Computed values

compound	space group	theory	volume [Å³/atom]
SrPd<sub>2</sub>As<sub>2</sub> (strontium palladium arsenide)	#139	PET-MAD-S 1.6 (machine-learned potential)	19.9